First-principles data

Within r2SCAN, Mg substituting for Au in NbAu2 (space group P6/mmm) (1 in 18) is found to have a cell length a of 4.659 Å, a c of 2.748 Å, an average distance from the impurity site to the 11 nearest atoms of 2.881 Å and a change in average atomic volume of 0.018 %.

Within PBEsol, a neutral boron interstitial in CoFe (space group P4mm, tetragonal) (32-atom simulation cell) is found to have a maximum host-atom displacement of 0.409 Å.

Ca2MgPd2 (space group Immm) was studied in PBEsol, where its mean atomic volume equals 22 Å3/atom.

Within HSEsol, V11Pt (space group Immm) is found to have a computed band gap of 0.0 eV.

An ultrathin sheet of TiCl2 (space group Fmm2, orthorhombic) (number of layers: 4) was studied in r2SCAN+D3(BJ), where its electron affinity equals 3.4 eV.

Within r2SCAN, a (110) slab of rocksalt NpSe (slab thickness = 8.0 Å) (remark: doubtful: it includes the strain energy of another functional's geometry) is found to have a surface energy per unit area of 0.7 J m⁻².

A (100) slab of LiAgSO4 (space group I-4, tetragonal) (slab thickness = 7.6 Å) was studied in WC, where its E_vac − E_VBM equals 6.5 eV.

A (100) slab of SrScSb (space group P4/nmm, tetragonal) (slab thickness = 6.8 Å) was studied in r2SCAN, where its surface energy per unit area equals 0.8 J m⁻².